{"compound": "Pd3Al", "space_group": "P4/mbm, tetragonal", "method": "DFT (r2SCAN)", "a-axis length [Å]": 5.364, "lattice parameter c [Å]": 4.053}
{"compound": "Pb8Sn4S9BrSe2", "space_group": "Cm", "system": "far pair", "method": "DFT (LDA)", "remark": "doubtful: a label or description may not fit the structure that was computed", "defect pairing energy (negative when pairing is favourable) [eV]": 0.235}
{"compound": "Mg6ZnAl", "space_group": "P3m1, trigonal", "system": "Mg(Zn)[0], 72-atom supercell, referenced to the pure elements", "method": "optB88-vdW", "remark": "doubtful: it includes the strain energy of another functional's geometry", "E_form [eV]": 0.37}
{"compound": "D019 MoIr3", "system": "Y(Mo), 1/6 substitution", "method": "PBEsol+SOC", "remark": "doubtful: it includes the strain energy of another functional's geometry", "energy of substitution [eV]": -0.19}
{"compound": "Fe4Ni5", "system": "(100) slab, film thickness ~11 Å, {110}-oriented with respect to the parent cubic axes", "method": "hybrid DFT (HSE06)", "calculated E_gap [eV]": 0.00}
{"compound": "NbAu2Zn3", "space_group": "P4/mmm, tetragonal", "system": "V(Zn)[0] (next to 8 Au and 4 Zn), 24-atom host supercell", "method": "DFT (PBEsol)", "N(E) within ~0.4 eV of E_F [states/eV per atom]": 0.429}
{"compound": "InAlTe3", "space_group": "Cc, monoclinic", "method": "r2SCAN+D3(BJ)-ATM", "E_form [eV per atom]": -0.48}
{"compound": "Pd9CuIn2", "space_group": "P4/mmm, tetragonal", "system": "Cu(In)[0], 24-atom supercell, referenced to the pure elements", "method": "PET-OMat-S (machine-learned potential)", "E_form [eV]": 1.63}